{"compound": "Si(111), with one OH on each top Si atom", "system": "band of the bend of OH bonded to Si (mixed with the motion of the slab's own bonds; Si-O stretch of OH bonded to Si; 8 modes per cell) at the reacting site before the step O-H* + HfCl4 → O-HfCl3* + HCl, 1.2 nm² cell", "method": "GGA-PBEsol", "remark": "an idealized termination", "intensity-weighted band center in the harmonic approximation [cm^-1]": 916}